Calculations on triclinic C14H17NO6S (No. 2) with r²SCAN+rVV10 shifted to the HSE06 gap yield a direct absorption edge (α = 1 μm⁻¹) of 3.60 eV, a calculated absorption onset energy minus bandgap of 0.14 eV, a direct absorption edge (α = 10 μm⁻¹) of 3.64 eV, a direct optical absorption coefficient α at λ = 589 nm of 0.00 per μm and a limiting efficiency of a 0.5-micrometre-thick solar cell based on the direct absorption spectrum of 1.0 %. With r²SCAN+rVV10 shifted to the HSE06 gap, we obtain for tetragonal lithium tetraiodoaluminate (No. 82) a direct absorption edge (α = 1 μm⁻¹) of 4.75 eV, a calculated absorption onset energy minus bandgap of 0.19 eV, a direct absorption edge (α = 10 μm⁻¹) of 4.93 eV, a direct optical absorption coefficient α at λ = 589 nm of 0.00 per μm and a limiting efficiency of a 0.5-micrometre-thick solar cell based on the direct absorption spectrum of 0.0 %.